Calculated properties

Sulfur on the selenium site in Cu$_8$AgSe$_6$ (R-3, No. 148) (1 out of 12) was studied in vdW-DF2 (remark: doubtful: it includes the strain energy of another functional's geometry), where its substitution energy equals -0.3 eV. MoV$_2$Nb (110) (P4/mmm, No. 123) (8.7 Å slab) was studied in HSE06, where its work function Φ equals 4.6 eV. Within r2SCAN+D3(BJ), a sheet of HfTi2Te6 (P-31m) (4 layers) is found to have a cleavage energy of 0.4 J m-2. A neutral Al-on-W antisite in W2Al5 (P4/mbm) (42-atom cell, W-rich) was studied in PET-OMat-S (machine-learned potential), where its ΔE$_f$ equals 0.4 eV.